Calculated properties

orthorhombic CuPt3O6 [Cmmm, orthorhombic] was studied in r2SCAN+U, where its magnitude of the Cu spin magnetic moment with spin-orbit coupling equals 0.60 μB and its total spin moment (SOC included) equals 0.86 μB per formula unit.
Within r²SCAN, tetragonal MnNi15Sn4 [P4/mmm, tetragonal] is found to have a magnitude of the Mn spin magnetic moment with spin-orbit coupling of 3.61 μB and a total spin moment (SOC included) of 7.13 μB per formula unit.
tetragonal YTa2Fe3 [P4/mmm, tetragonal] was studied in r²SCAN, where its magnitude of the Fe spin magnetic moment with spin-orbit coupling equals 1.51 μB and its total spin moment (SOC included) equals 1.17 μB per formula unit.
Within r²SCAN, monoclinic Fr3AgF6 [C2/m, monoclinic] is found to have a magnitude of the Ag spin magnetic moment with spin-orbit coupling of 0.94 μB and a magnitude of the F spin magnetic moment with spin-orbit coupling of 0.16 μB.